Calculations on the water-solvated [Co(HPO4)(H2O)5] complex (octahedral, quartet, ligand bound by 1 phosphoryl O, protonated at phosphoryl O; ligand, in any protonation state: phosphate) with B3LYP-D4/C-PCM with no outer waters (remark: a structure keeps a stray imaginary mode) yield a harmonic wavenumber of the highest-frequency mode of 3830 cm⁻¹.
With B3LYP-D4/C-PCM with no outer waters, we obtain for aqueous [Zn(C5H7O2)(H2O)4]⁺ (octahedral, singlet, ligand bound by 2 carbonyl O; ligand, in any protonation state: acetylacetonate) a harmonic wavenumber of the highest-frequency mode of 3830 cm⁻¹.
Calculations on [Zn(C2H3N3)(H2O)5]2+ (solvent: water) (octahedral, singlet, ligand bound by 1 ring N, protonated at ring N; ligand, in any protonation state: 1,2,4-triazole) with B3LYP-D4/C-PCM with no outer waters yield a harmonic wavenumber of the highest-frequency mode of 3827 cm⁻¹.
Calculations on the water-solvated [BiF2(OH)(H2O)2] complex (distorted SPY-5, singlet) with B3LYP-D4/C-PCM with no outer waters yield a harmonic wavenumber of the highest-frequency mode of 3828 cm⁻¹.
Calculations on aqueous [PdCl4]²⁻ (square planar, singlet) with B3LYP-D4/C-PCM with no outer waters yield a harmonic wavenumber of the highest-frequency mode of 292 cm⁻¹.
Calculations on [Cu(C5H7NO4)(H2O)]− in water (distorted T-shaped, singlet, ligand bound by 1 amine N and 1 carboxyl O; ligand, in any protonation state: L-glutamate) with B3LYP-D4/C-PCM with no outer waters yield a harmonic wavenumber of the highest-frequency mode of 3791 cm⁻¹.
With B3LYP-D4/C-PCM with no outer waters, we obtain for aqueous C2H5NO2 (singlet, protonated at amine N; ligand, in any protonation state: glycinate) a harmonic wavenumber of the highest-frequency mode of 3501 cm⁻¹.
With B3LYP-D4/C-PCM with no outer waters, we obtain for [Pb(NH3)(OH)(H2O)2]+ in aqueous media (distorted seesaw, singlet) a harmonic wavenumber of the highest-frequency mode of 3833 cm⁻¹.
With B3LYP-D4/C-PCM with no outer waters, we obtain for aqueous [Cu(HS)(H2O)] (linear, singlet; ligand, in any protonation state: sulfide) a harmonic wavenumber of the highest-frequency mode of 3805 cm⁻¹.
With B3LYP-D4/C-PCM with no outer waters, we obtain for aqueous [Ni(C4H3O6)(H2O)3]⁻ (octahedral, triplet, ligand bound by 1 alcohol O and 2 carboxyl O, protonated at alcohol O; ligand, in any protonation state: L-tartrate) a harmonic wavenumber of the highest-frequency mode of 3826 cm⁻¹.
Calculations on [InF3(OH)(H2O)2]− in water (singlet state, octahedral geometry) with B3LYP-D4/C-PCM with no outer waters yield a harmonic wavenumber of the highest-frequency mode of 3822 cm⁻¹.
With B3LYP-D4/C-PCM with no outer waters, we obtain for the aqueous species WOF5(OH)²⁻ (pentagonal-bipyramidal environment, total spin 0) a harmonic wavenumber of the highest-frequency mode of 3783 cm⁻¹.
With B3LYP-D4/C-PCM with no outer waters, we obtain for the water-solvated [MoOF3(OH)(H2O)] complex (dist. oct., spin mult. 1) a harmonic wavenumber of the highest-frequency mode of 3819 cm⁻¹.
With B3LYP-D4/C-PCM with no outer waters, we obtain for [Ga(H3SiO4)(OH)(H2O)4]+ in aqueous media (octahedral, singlet, ligand bound by 1 O, protonated at O ×3; ligand, in any protonation state: silicate) a harmonic wavenumber of the highest-frequency mode of 3821 cm⁻¹.
Calculations on aqueous [Ta(C4H5NO4)(OH)3] (distorted octahedral, singlet, ligand bound by 1 amine N and 2 carboxyl O; ligand, in any protonation state: iminodiacetate) with B3LYP-D4/C-PCM with no outer waters yield a harmonic wavenumber of the highest-frequency mode of 3828 cm⁻¹.
Calculations on aqueous [AlF(OH)(H2O)4]⁺ (octahedral, singlet) with B3LYP-D4/C-PCM with no outer waters yield a harmonic wavenumber of the highest-frequency mode of 3852 cm⁻¹.